r²SCAN predicts that an atomically thin sheet of Ga2InTeSe2 (+1% in-plane uniaxial strain perpendicular to the shortest lattice vector) (remark: doubtful) has an ionization potential of 5.47 eV.

EV93 gives a sheet of NpI3 an ionization potential of 4.32 eV.

PBEsol gives an atomically thin sheet of GeSb2Te4 (remark: doubtful) an ionization potential of 5.03 eV.

HSE06 predicts that an atomically thin sheet of ScSb3Se4Te2 (ΔL/L_0 = +3% along the in-plane direction orthogonal to a shortest lattice vector, other dimensions clamped) (remark: doubtful) has an ionization potential of 6.04 eV.

PBEsol predicts that a sheet of GeBiSbTe4 has an ionization potential of 4.96 eV.

rVV10 predicts that an atomically thin sheet of InF has an ionization potential of 4.95 eV.

r2SCAN-L gives a sheet of Ge2S3Se (on the lattice of Sn2S3Se) an ionization potential of 6.66 eV.

LDA gives an atomically thin sheet of SnS2 an ionization potential of 6.88 eV.

WC gives a sheet of InGaSSe (-0.75% biaxial strain in its plane) an ionization potential of 5.38 eV.

r²SCAN gives an atomically thin sheet of Sn4Se3Te an ionization potential of 4.57 eV.

r²SCAN gives an atomically thin sheet of Ga2Sb2STe5 (remark: doubtful) an ionization potential of 4.74 eV.

HISS gives a sheet of NpSO5 (+3.6% biaxial strain in its plane) an ionization potential of 9.02 eV.

LDA+U+SOC gives a sheet of AmOBr (+1.5% biaxial strain in its plane) an ionization potential of 6.42 eV.

HSE06 gives a sheet of In2Sb2STe5 (on the lattice of Bi2Sb2STe5) an ionization potential of 5.20 eV.

r²SCAN predicts that an atomically thin sheet of CdBr2 has an ionization potential of 7.64 eV.

PBEsol predicts that an atomically thin sheet of GaIn3Te4 (-0.75% uniaxial strain along the shortest lattice vector) (remark: doubtful) has an ionization potential of 5.47 eV.

HSE06 gives a sheet of ScSbSe3 (+0.8% biaxial strain in its plane) (remark: doubtful) an ionization potential of 6.63 eV.

r²SCAN gives an atomically thin sheet of Mo2S3Te (remark: doubtful) an ionization potential of 6.14 eV.

rSCAN predicts that an atomically thin sheet of BiSb3SeTe5 (remark: doubtful) has an ionization potential of 5.25 eV.

r²SCAN predicts that an atomically thin sheet of PbFCl has an ionization potential of 7.59 eV.

sX-LDA predicts that an atomically thin sheet of GeBiSbSe4 (remark: doubtful) has an ionization potential of 6.17 eV.

HSE06 predicts that an atomically thin sheet of LaI3 has an ionization potential of 6.52 eV.

PBEsol gives a sheet of Ga2Si2P3Br3 (remark: doubtful) an ionization potential of 5.95 eV.

rev-vdW-DF2 predicts that an atomically thin sheet of AlSe (biaxial strain ε_∥ = +1%) has an ionization potential of 6.07 eV.

r2SCAN+rVV10 predicts that a sheet of CdPb5O6 (remark: doubtful) has an ionization potential of 4.70 eV.

r²SCAN gives an atomically thin sheet of TiHf3S8 an ionization potential of 6.59 eV.

HSE06 predicts that an atomically thin sheet of Mo2S2SeTe (remark: doubtful) has an ionization potential of 6.08 eV.

r²SCAN gives an atomically thin sheet of PbFI (+2% in-plane uniaxial strain perpendicular to the shortest lattice vector) an ionization potential of 6.84 eV.

PBEsol+D3(BJ)+U predicts that a sheet of In2BrI (remark: doubtful) has an ionization potential of 5.31 eV.

HSE06 gives an atomically thin sheet of As5P (remark: doubtful) an ionization potential of 4.38 eV.

HSE06 gives a sheet of WS2 (+1% biaxial strain in its plane) an ionization potential of 6.22 eV.

PBEsol gives an atomically thin sheet of Bi2O2ClBr (remark: doubtful) an ionization potential of 7.27 eV.